HSEsol predicts that Cd7Al8SnSb8Te8 (P1) has an average volume per atom of 31.3 Å3/atom. r²SCAN predicts that a neutral N vacancy in Zr5Al3N (P63/mcm) has a ΔM_tot per vacancy of 0.00 Bohr magnetons. r²SCAN predicts that the (11-1) surface of Zn16PbSi16Sb31 (C2) has an E_surf of 0.62 J m⁻². Experiment gives BaCrO4 (Pnma) a density of 4.498 g/cm³ (293 K). r²SCAN predicts that barium chromate (I4_1/a) has a density ρ of 4.48 g cm⁻³, a formation energy with respect to competing phases of 28 meV atom⁻¹ and a crystal binding energy relative to isolated atoms of 5.35 eV atom⁻¹.